We ran ωB97X-D3(BJ) on gaseous IrF3(NH2)⁺ (triplet, cation of: amidotrifluoroiridium) (remark: a ground state's spin is unsure) and found that its shortest Ir–F bond length (central atom to ligand) is 1.804 Å, its longest Ir–F distance from the central atom to a ligand is 1.822 Å, its Ir–N distance is 1.900 Å, its narrowest F–Ir–F angle is 93 degrees, its largest fluorine–iridium–fluorine bond angle is 175 degrees and its narrowest F–Ir–N angle is 87 degrees.